Computed values

Ta(HCl)(NH2)Cl2 on N-terminated ε-TaN(10-11) by rev-vdW-DF2 (remark: some starts fell apart, so it may be short-lived) -> Ta–N bond distance in the adsorbate 2.11 Å, d_max(N-H) within the adsorbate 1.03 Å